Calculated properties

* BaSrZrTiO6 [I-4]: MACE-MPA-0+D3(BJ) (machine-learned potential) E_form -3.4 eV per atom
* AuIn2Sn2 [Aea2]: PET-OMat-S (machine-learned potential) E_form -0.1 eV per atom
* Bi3SbSe2Te4 [Pm], free-standing 2D crystal, 1 layer: LDA (remark: doubtful: it includes the strain energy of another functional's geometry) E_form -0.2 eV per atom
* Zr2Nb3CN4 [Immm]: SevenNet-0 (machine-learned potential) E_form -1.1 eV per atom
* Ta2Br5Cl3 [Cm]: PET-OMat-S+D3(BJ) (machine-learned potential) E_form -1.3 eV per atom
* HfMoN2 [P-6m2]: LDA (remark: doubtful: it includes the strain energy of another functional's geometry) E_form -1.3 eV per atom
* HfSSe [P3m1], free-standing 2D crystal, 1 layer: PET-OMat-S+D3(BJ) (machine-learned potential) E_form -1.4 eV per atom
* wolframite-type ScTaO4 [P2/c]: PBE (remark: doubtful: it includes the strain energy of another functional's geometry) E_form -3.2 eV per atom
* Nb2AlC MAX phase: SevenNet-0 (machine-learned potential) E_form -0.6 eV per atom
* BaAl2B2O7 [R32]: PBE E_form -2.9 eV per atom
* BaCaLiMgZn2 [Pm]: SCAN (remark: doubtful: it includes the strain energy of another functional's geometry) E_form -0.1 eV per atom
* La2Cl3Br3 [Pm]: PET-OMat-S+D3(BJ) (machine-learned potential) E_form -2.6 eV per atom
* SrPbHf2O6 [I-42m]: PBEsol E_form -3.1 eV per atom
* Ta3SiGe5 [C2]: r2SCAN (remark: doubtful: it includes the strain energy of another functional's geometry) E_form -0.2 eV per atom
* NbWSe4 [C2/m]: rev-vdW-DF2 E_form -0.7 eV per atom
* In3Ga3Sb2As4 [Cm]: r2SCAN E_form -0.3 eV per atom
* SnGe3Se2Te2 [Cm]: PBEsol E_form -0.2 eV per atom
* PtCuGaAs [P3m1]: MACE-MPA-0 (machine-learned potential) E_form -0.3 eV per atom
* CaRuO3 [I4/mcm]: r2SCAN (remark: doubtful: it includes the strain energy of another functional's geometry) E_form -2.0 eV per atom
* FePbGeTaO6 [F-43m]: r2SCAN (remark: doubtful: it includes the strain energy of another functional's geometry) E_form -1.8 eV per atom
* Ca9Sn2GeO3 [P-3m1]: SevenNet-l3i5 (machine-learned potential) E_form -1.6 eV per atom
* Al3NP2 [P3m1]: PBE+D3(BJ) (remark: doubtful: it includes the strain energy of another functional's geometry) E_form -0.6 eV per atom
* HfSn2TeSe5, free-standing 2D crystal: LDA (remark: doubtful: it includes the strain energy of another functional's geometry) E_form -0.5 eV per atom
* CdNi2O4 [I41/amd]: PBE E_form -0.8 eV per atom